At the r2SCAN meta-GGA level, In₂P₄SnZn [I4̄2m] shows a lowest formation energy of an AB + BA antisite defect pair of 0.17 eV.